r2SCAN+rVV10 run on bare m-ZrO₂(1̄11) surface, surface O atom (bonded to H and 2 Zr; donating an H bond to O; level with the adsorbate-free surface's top heavy atom) beside reacted tBuOH (split into C4H9O (on Zr) and H (on O)), coverage 0.75 per nm² (remark: other products may be lower) finished: bond length O-H = 1.00 Å, shortest bond length O-Zr = 2.13 Å, longest bond length O-Zr = 2.22 Å, hydrogen-bond length from H to its acceptor (donated to O) = 1.64 Å